Computed values

Pd2Ag2Al (I4/mmm, tetragonal)
functional: DFT-PBEsol
K_0: 148 GPa

Ga3AlAs2Bi2 (Pmm2, orthorhombic)
functional: DFT-PBEsol
K_0: 53 GPa

Hg4SSeTe2 (P3m1, trigonal)
functional: Stillinger-Weber (force field)
K_0: 49 GPa

Rb2AsCl5 (I4mm, tetragonal)
functional: DFT-PBEsol
K_0: 12 GPa

Hf5Zn (P-62m, hexagonal)
functional: DFT-PBEsol
K_0: 110 GPa

TaCu2Al (Fm-3m)
functional: DFT-PBEsol
K_0: 175 GPa

ScLiZnAl (F-43m, cubic)
functional: PET-OMAD-S (machine-learned potential)
K_0: 68 GPa

HfNb2Pt (P42/mmc, tetragonal)
functional: PET-OMat-S (machine-learned potential)
K_0: 176 GPa

Ti6Rh2MnCo3 (I4mm, tetragonal)
functional: DFT-r2SCAN
remark: doubtful
K_0: 181 GPa

Ag2ZnI4 (P-42m, tetragonal)
functional: PET-MAD-S 1.6 (machine-learned potential)
K_0: 17 GPa

LaMgAuAg (R3m, rhombohedral)
functional: DFT-PBEsol
K_0: 68 GPa

RaCd2As2 (P-3m1, trigonal)
functional: PET-MAD-S 1.6 (machine-learned potential)
K_0: 45 GPa

AuCuF6 (R-3, rhombohedral)
functional: PET-MAD-S 1.6 (machine-learned potential)
K_0: 26 GPa

Sm2ZnAl (P4/mmm, tetragonal)
functional: PET-OMat-S (machine-learned potential)
K_0: 55 GPa

AuIn3P2Te2 (P-4m2, tetragonal)
functional: DFT-PBEsol
K_0: 57 GPa

Sn7SSe5Te (R3m)
functional: DFT-PBEsol
K_0: 55 GPa